crystal	space group	method	remark	E_form [eV atom⁻¹]
rhombohedral ordered Mg₀.₇₅Cd₀.₂₅O	R-3m	MACE-MPA-0 (machine-learned potential)	-	-2.38
YCo2B2	I4/mmm	r2SCAN meta-GGA	-	-0.55
tetragonal HgCu₅	P4/mmm	BEEF-vdW	-	0.13
rhombohedral Be₃HgZn₃Te₇	R3m	HSE06 hybrid DFT	-	-0.46
monoclinic W₂ReS₄Se₂	Cm	r2SCAN+D3(BJ)	-	-0.66
rhombohedral RuCu₃Al₃	R3m	HSE06 hybrid DFT	-	-0.19
orthorhombic Y₄PtAl₃	Pmm2	DFT-LDA	doubtful: it includes the strain energy of another functional's geometry	-0.62
Mg6GeO8	Fm-3m	r2SCAN meta-GGA	-	-2.83
monoclinic InGaAlSe₃	Cm	r2SCAN meta-GGA	doubtful: it includes the strain energy of another functional's geometry	-0.71
orthorhombic Sc₃Hf₂NbIr₆	Cmmm	BEEF-vdW	-	-0.88
tetragonal Y₄InS₃	I4/mmm	vdW-DF3-opt1	-	-1.76
In6GaP2Sb5	R3m	MACE-MPA-0 (machine-learned potential)	-	-0.10